First-principles data

## TiPd2 [I4/mmm], (103) surface
PBEsol results
vacuum work function: 4.5 eV

## Gd3SbO7 [Cmcm]
harmonic phonons (r²SCAN, with PBEsol's Born charges) results
lowest Γ-point optical phonon frequency (r2SCAN, negative if imaginary): 38 cm^-1
highest Γ-point phonon frequency without LO-TO splitting (r2SCAN): 770 cm^-1
r2SCAN minimum phonon frequency ω_min over cell-doubling modes (< 0 if imaginary): 32 cm^-1
wavenumber of the largest imaginary mode at the r²SCAN level (written as negative, 0 if absent): 0 cm^-1
maximum phonon energy ħω_max (r²SCAN): 770 cm^-1
mean vibrational frequency from the r²SCAN functional: 324 cm^-1

## strontium magnesium tungsten oxide Sr2MgWO6 [I4/m], (110)-oriented surface
r2SCAN results
specific surface energy: 1.3 J/m²

## CoNiAl2 [P4/mmm]
r2SCAN results
shear modulus G: 105 GPa
elastic modulus (E): 263 GPa

## NdTe5 [Pnma]
r²SCAN+D4 results
remark: 4f moments left out
net magnetization: 0.0 Bohr magnetons per atom

## zirconium niobium carbide Zr2NbC2 [C2/m]
r2SCAN results
volumetric mass density: 6.74 g/cm^3
signed distance to the hull of all other phases (positive above): 14 meV/atom
cohesive energy of the solid: 7.42 eV/atom
N(E_F): 0.29 per eV per atom

## Cu2MgO4 [I41/a]
r2SCAN results
net magnetization: 0.0 Bohr magnetons per atom

## thallium promethium telluride TlPm4Te3 [Cmmm], neutral missing Tl atom, Tl-rich limit
r²SCAN+rVV10 results
E_form: 2.1 eV

## Ti3CSe [Cmcm]
PBEsol results
K_0: 161 GPa

## Y-Pd-Au compound YPd3Au2 [P6/mmm]
r2SCAN results
net magnetization: 0.0 Bohr magnetons per atom

## lead tin telluride Pb3SnTe4 [P4/mmm], (001)-oriented surface
r²SCAN+rVV10 results
VBM depth below vacuum (semi-local functional): 3.95 eV
electron affinity at the semilocal level: 3.57 eV

## rhombohedral LaGaO3 [R-3c]
r²SCAN+rVV10 results
net magnetization: 0.0 Bohr magnetons per atom

## Ga15SbN16 [Im-3m]
r²SCANh results
net magnetization: 0.0 Bohr magnetons per atom

## ZrGeTe [P4/nmm]
PBEsol results
net magnetization: 0.0 Bohr magnetons per atom

## praseodymium scandium silicide Pr2ScSi2 [P4/mbm], (221)-oriented surface
r2SCAN results
specific surface energy: 1.3 J/m²

## tantalum carbide Ta3C [C2/m]
r2SCAN results
net magnetization: 0.0 Bohr magnetons per atom

## Hf-Cu-Ga compound Hf2CuGa3 [Cm]
r²SCAN+rVV10 results
remark: 28% if the elements aren't told apart
relative area of the most exposed facet family in the Wulff construction: 16.2 %

## Ag-Zn-Sn compound Ag6ZnSn [Pmm2]
r2SCAN results
net magnetization: 0.0 Bohr magnetons per atom

## Zr-Ni-Zn compound ZrNiZn4 [R3m], (10-11)-oriented surface
the study of adsorption in HSE06 (starting from r²SCAN's structures) results
ΔE_H* (HSE06): -0.56 eV
ΔE_S* (HSE06): -1.42 eV
HSE06 adsorption energy difference ΔE_H* − ΔE_S*: 0.86 eV

## silver cadmium gallium selenide AgCdGaSe3 [Cm], (112)-oriented surface
r2SCAN results
specific surface energy: 0.3 J/m²

## La-Pd-Cu compound La2Pd5Cu5 [Cmmm], (131)-oriented surface
r2SCAN results
specific surface energy: 1.4 J/m²

## zinc beryllium sulfide ZnBeS2 [R3m]
HSE06+D3 results
net magnetization: 0.0 Bohr magnetons per atom

## gallium aluminum nitride Ga3AlN4 [Pm], (001)-oriented surface
r²SCAN+rVV10 results
electron affinity at the semilocal level: 3.21 eV
VBM depth below vacuum (semi-local functional): 6.10 eV

## Li12Ag6In [R-3]
r2SCAN results
ΔE_f: -0.2 eV/atom